{"formula": "monoclinic Nb5AsTe2", "sg": "Cm", "case": "small pair separation", "xc": "r²SCAN-L", "remark": "doubtful: it includes the strain energy of another functional's geometry", "pair interaction energy E_int (negative values indicate attraction) [eV]": -0.283}
{"formula": "monoclinic Zr2Pt4S6AsSe5", "sg": "Cm", "case": "small pair separation", "xc": "GFN1-xTB (tight binding)", "remark": "doubtful: it includes the strain energy of another functional's geometry", "pair interaction energy E_int (negative values indicate attraction) [eV]": 0.355}
{"formula": "orthorhombic TaTi7N4", "sg": "Immm", "case": "small pair separation", "xc": "r²SCAN+SOC", "remark": "doubtful: it includes the strain energy of another functional's geometry", "pair interaction energy E_int (negative values indicate attraction) [eV]": 0.109}
{"formula": "triclinic Hf7Nb12Mo2W7C21", "sg": "P1", "case": "intermediate defect pair", "xc": "DFT-PBEsol", "remark": "doubtful: the cells may differ in a second way, such as a distortion that only some of them made, so their differences needn't come from the stated change", "pair interaction energy E_int (negative values indicate attraction) [eV]": 0.906}
{"formula": "monoclinic ordered ZnS0.2Te0.1Se0.7", "sg": "C2", "case": "intermediate defect pair", "xc": "Stillinger-Weber (force field)", "remark": "doubtful: the cell, or its vacuum, may be too small for this result", "pair interaction energy E_int (negative values indicate attraction) [eV]": -0.028}
{"formula": "triclinic ordered KCu2NbTe0.5Se3.5", "sg": "P1", "case": "small pair separation", "xc": "CHGNet 0.3.0 (machine-learned potential)", "pair interaction energy E_int (negative values indicate attraction) [eV]": -0.001}
{"formula": "triclinic ordered Ag2BiSbTe0.5Se3.5", "sg": "P1", "case": "small pair separation", "xc": "TPSSh", "remark": "doubtful: it includes the strain energy of another functional's geometry", "pair interaction energy E_int (negative values indicate attraction) [eV]": 0.067}
{"formula": "triclinic TaMo3Se7Cl", "sg": "P1", "case": "intermediate defect pair", "xc": "optB88-vdW", "remark": "doubtful: it includes the strain energy of another functional's geometry", "pair interaction energy E_int (negative values indicate attraction) [eV]": 0.371}